Computed values

We ran r²SCAN+rVV10 on hexagonal CsScSe2 in P63/mmc and found that its theoretical density is 4.85 g/cm^3, its ΔE vs. competing phases is -30 meV atom⁻¹ and its cohesive energy is 4.46 eV/atom.
When monoclinic Ba6SrCuSn8O24 in Cm is calculated with r²SCANh, the theoretical density is 6.92 g/cm^3 and the ΔE vs. competing phases is 47 meV atom⁻¹.
We ran r2SCAN on Cu3MnS4 in P-43m and found that its theoretical density is 3.94 g/cm^3, its ΔE vs. competing phases is 40 meV atom⁻¹ and its cohesive energy is 3.80 eV/atom.
We ran r2SCAN on rhombohedral LaHfN2 in R-3m and found that its theoretical density is 10.02 g/cm^3, its ΔE vs. competing phases is -10 meV atom⁻¹, its cohesive energy is 6.74 eV/atom and its total DOS at the Fermi energy is 0.27 per eV per atom.
When cubic Ru2VSi in Fm-3m (spin-restricted) is calculated with r2SCAN, the theoretical density is 9.16 g/cm^3, the cohesive energy is 6.08 eV/atom and the total DOS at the Fermi energy is 1.235 per eV per atom.
When CsHg in P-1 is calculated with r²SCAN+rVV10, the theoretical density is 6.06 g/cm^3, the ΔE vs. competing phases is -23 meV atom⁻¹, the cohesive energy is 1.00 eV/atom and the total DOS at the Fermi energy is 0.76 per eV per atom. Experiment gives it a density of 5.91 g/cm³ (KHg type, triclinic).
We ran r2SCAN on rhombohedral CsNi4As2 in R-3m and found that its theoretical density is 6.84 g/cm^3, its ΔE vs. competing phases is 44 meV atom⁻¹, its cohesive energy is 3.87 eV/atom and its total DOS at the Fermi energy is 0.83 per eV per atom.
We ran PBEsol on tetragonal NbNi8 in I4/mmm and found that its theoretical density is 9.41 g/cm^3 and its total DOS at the Fermi energy is 1.23 per eV per atom.
We ran r2SCAN on LiSr5GdMg5O12 in P-1 and found that its theoretical density is 4.89 g/cm^3, its ΔE vs. competing phases is 83 meV atom⁻¹ and its cohesive energy is 5.29 eV/atom.
When tetragonal Mg11Zn4InS16 in I-42m is calculated with r2SCAN, the theoretical density is 2.69 g/cm^3 and the cohesive energy is 3.69 eV/atom.
We ran r2SCAN on monoclinic NaCu3Zr2O6 in C2/m and found that its theoretical density is 4.95 g/cm^3, its ΔE vs. competing phases is 44 meV atom⁻¹ and its cohesive energy is 5.69 eV/atom.
When tetragonal La3CoGa2 in P4/mmm is calculated with r2SCAN, the theoretical density is 6.62 g/cm^3, the ΔE vs. competing phases is 98 meV atom⁻¹, the cohesive energy is 4.09 eV/atom and the total DOS at the Fermi energy is 0.53 per eV per atom.
When triclinic GdIn17As6Se36 in P1 is calculated with r²SCAN+rVV10, the theoretical density is 5.73 g/cm^3, the ΔE vs. competing phases is 26 meV atom⁻¹ and the cohesive energy is 3.32 eV/atom.
When cubic Ca2Pt in Fm-3m is calculated with r2SCAN, the theoretical density is 5.48 g/cm^3, the cohesive energy is 4.09 eV/atom and the total DOS at the Fermi energy is 0.221 per eV per atom.
We ran r²SCAN+rVV10 on Cs2MgTe2 in P42/mcm and found that its theoretical density is 4.14 g/cm^3, its ΔE vs. competing phases is 36 meV atom⁻¹ and its cohesive energy is 2.93 eV/atom.
When La6Cu7GaO14 in R-3 is calculated with r²SCANh, the theoretical density is 5.54 g/cm^3 and the ΔE vs. competing phases is 76 meV atom⁻¹.